With r2SCAN, we obtain for Mg at the Σ17 (410)[001] symmetric tilt grain boundary in fcc Cu (substituting on the most open Cu site, one solute atom per 0.79 nm²) (remark: this method missed its lab check) a segregation energy from a substitutional site in bulk Cu (negative if bound) of -0.99 eV.